Computed values

NaP15 (P-1, #2) was studied in r2SCAN+rVV10, where its per-atom electron population of the occupied P(3p) states equals 3.4 and its P 3p-band center vs. VBM (occupied states) equals -3.80 eV.
Within r2SCAN meta-GGA, Bi2NiTi4 (I4/mcm, #140) is found to have a per-atom electron population of the occupied Ti(3d) states of 2.9, an E_F-referenced center of mass of the occupied Ti 3d partial DOS of -1.59 eV, a per-atom electron population of the occupied Ni(3d) states of 8.7, an E_F-referenced center of mass of the occupied Ni 3d partial DOS of -2.86 eV, a per-atom electron population of the occupied Bi(6s) states of 1.7 and an E_F-referenced center of mass of the occupied Bi 6s partial DOS of -11.39 eV.
FrYbCoSe3 (Cmcm) was studied in r2SCAN+rVV10, where its heat of formation equals -1.32 eV per atom.
Within r2SCAN+U, Fe4NiZnO8 (R3m, #160) is found to have an elastic stiffness C11 of 310 GPa, an elastic stiffness C12 of 141 GPa, an elastic stiffness C13 of 130 GPa, an elastic stiffness C33 of 295 GPa, an elastic stiffness C44 of 63.5 GPa and an elastic stiffness C14 of 15.1 GPa.
Within r2SCAN meta-GGA, RaSr2OsO8 (P2/m, #10) is found to have a calculated direct band gap of 0.50 eV and a calculated energy gap including spin-orbit interaction of 0.40 eV.
Y3CmV4O16 (C222, #21) was studied in r2SCAN meta-GGA, where its heat of formation equals -3.26 eV per atom.
Within r2SCAN+rVV10, Hg3Se2Cl2 (I213, #199) is found to have a shear modulus μ of 6.0 GPa, an elastic modulus of 16.9 GPa, a Poisson coefficient of 0.40, a mass per unit volume of 7.42 g/cc, a K of 27.8 GPa and a universal elastic anisotropy (A_U) of 3.0. Experiment gives it a density of 7.65 g/cm³ (cubic, X-ray density).
Within r2SCAN+rVV10, TlAgUSe3 (Cmcm) is found to have a minimum Ag–Se interatomic distance of 2.59 Å, a minimum U–Se interatomic distance of 2.86 Å and a minimum Tl–Se interatomic distance of 3.27 Å.
Within r2SCAN meta-GGA, ScAgBaS3 (Cmcm, #63) is found to have a m_e* of 0.99 m_0.
Within r2SCAN meta-GGA, TiZnAs2O6 (Cm, #8) is found to have a valence-band hole effective mass at an angle of 2° to a of 4.2 m_0, a hole effective mass along b of 10 m_0 and a hole eff. mass (2° from ab-plane normal) of 26 m_0.
Al3PtPd3Si (R3, #146) was studied in r2SCAN meta-GGA, where its volume per atom equals 14.3 Å³ per atom.
Pd3Ti2Zr (P4/mmm, #123) was studied in r2SCAN meta-GGA, where its absorptive part of the interband relative permittivity at 3 eV equals 11 and its absorptive part of the interband relative permittivity at 5 eV equals 11.
Na3Sc3NpSe8 (R-3m) was studied in r2SCAN+rVV10, where its splitting between the top valence band and the next same-spin band equals 0.02 eV.
Within HSE06 hybrid DFT, Rb3Mg2CdCl9 (P-3m1) is found to have a calculated bandgap of 4.79 eV.
Within r2SCAN+rVV10, Ba7Bi3N2 (Cmmm) is found to have a calculated energy gap including spin-orbit interaction of 0.00 eV.
Au3CaGe2 (C2/m, #12) was studied in r2SCAN meta-GGA, where its absorption cross section per particle volume (C_abs/V) for a small sphere immersed in water, 400 to 700 nm equals 16 μm²/μm³ and its absorption cross section per particle volume (C_abs/V) for a small sphere immersed in water, 700 to 1350 nm equals 4.7 μm²/μm³.
VTi2Mg3N6 (P-1, #2) was studied in r2SCAN meta-GGA, where its heat of formation equals -1.43 eV per atom.
Sc5Ir6In (Immm) was studied in r2SCAN meta-GGA, where its absorptive part of the interband relative permittivity at 0.5 eV equals 130, its absorptive part of the interband relative permittivity at 0.75 eV equals 102, its absorptive part of the interband relative permittivity at 1 eV equals 55, its absorptive part of the interband relative permittivity at 1.25 eV equals 38, its absorptive part of the interband relative permittivity at 1.5 eV equals 27 and its absorptive part of the interband relative permittivity at 2 eV equals 15.
Within r2SCAN+rVV10, HgK4Sb2 (R-3m, #166) is found to have an energy spacing of the two uppermost valence bands of 0.00 eV.
NbCoSr3O7 (P1, #1) was studied in r2SCAN+U, where its heat of formation equals -2.82 eV per atom.
Within r2SCAN+rVV10, C10H12AgAsF6N4 (C2/c, #15) is found to have a minimum N–H interatomic distance of 1.01 Å, a minimum C–H interatomic distance of 1.08 Å, a minimum C–N interatomic distance of 1.35 Å, a minimum As–F interatomic distance of 1.73 Å and a minimum Ag–N interatomic distance of 2.13 Å.
Within HSE06 hybrid DFT, CaCoSe2O8 (R-3, #148) is found to have a calculated bandgap of 4.19 eV.
Within r2SCAN meta-GGA, PdSrO3 (Pnma, #62) is found to have an average net Bader charge per Sr atom of 1.63 e, an average net Bader charge per Pd atom of 1.45 e and an average net Bader charge per O atom of -1.03 e.
Within r2SCAN meta-GGA, Co4La5 (C2/m, #12) is found to have a per-atom electron population of the occupied La(5d) states of 2.4, an E_F-referenced center of mass of the occupied La 5d partial DOS of -1.59 eV, a per-atom electron population of the occupied La(4f) states of 0.2, an E_F-referenced center of mass of the occupied La 4f partial DOS of -1.27 eV, a per-atom electron population of the occupied Co(3d) states of 7.8 and an E_F-referenced center of mass of the occupied Co 3d partial DOS of -2.07 eV.